With AM05, we obtain for ZrTa2C3 (zirconium tantalum carbide) [P-3m1, no. 164] (+2.4% biaxial strain in the (0001) plane) a N(E) within ~0.4 eV of E_F of 0.286 states/eV per atom.
Calculations on ZnSnSb2 (zinc tin antimonide) [I-42d, no. 122] (at 2 GPa) with r²SCAN yield a relative volume change of -3.766 %.
Calculations on Sn2GeSi5 [Cmm2] with LDA yield a ΔH_f of 0.10 eV per atom.
With rev-vdW-DF2, we obtain for Re1 S2 Se2 Ti1 [P3m1, no. 156] (on the lattice of SnReS2Se2) a magnetization M of 0.03 μ_B/atom.
With GGA-PBE, we obtain for ordered Hf0.5Zr0.5O2 [Pc, no. 7] (-1% uniaxial strain along [010]) a length of lattice vector a of 5.121 Å, a cell parameter along the b axis of 5.025 Å, a cell length c of 5.316 Å, a ρ_calc of 8.101 g/cc, an average nearest-neighbour interatomic distance of 2.070 Å and a min. Zr–1NN distance of 2.028 Å.
With r²SCAN+rVV10, we obtain for Au1 Br2 Cl1 Cs1 [Cm, no. 8] a calculated minimum direct band gap of 0.381 eV.
Calculations on Nd2VCrO6 (neodymium vanadium chromium oxide) [P4/mmm, no. 123] with SevenNet-l3i5 (machine-learned potential) yield a volume per atom of 12.0 A^3/atom.
Calculations on ordered InSb0.5As0.5 [P-4m2, no. 115] with GGA-PBE (remark: without LO-TO splitting) yield a highest optical phonon frequency at Γ of 184 cm⁻¹.